{"formula": "gaseous MoH2Cl2⁺", "case": "quartet, rearranged, cation of: dichlorodihydridomolybdenum", "xc": "B2GP-PLYP-D3(BJ)//ωB97X-D3(BJ)", "remark": "a ground state's spin is unsure", "ΔE_elec (doublet − quartet) [eV]": -0.01}